Calculated properties

Ni3PdPt (space group C2/m); optB86b-vdW; N(E) within ~0.4 eV of E_F: 1.505 states/eV per atom; spin polarization near E_F: -51.95 %; max. atomic spin moment m_s: 0.771 μB
AlNiTh (space group P31m), Pb_Al defect, 1 of 9 replaced; HISS; N(E) within ~0.4 eV of E_F: 0.368 states/eV per atom
HfTe2 (space group P63mc); r2SCAN+D3(BJ) (remark: doubtful); N(E) within ~0.4 eV of E_F: 0.183 states/eV per atom
FeZr6Sb2 (space group P31m), Sc_Zr defect (14-fold site), 1 of 18 replaced; HSE06 hybrid DFT; N(E) within ~0.4 eV of E_F: 0.626 states/eV per atom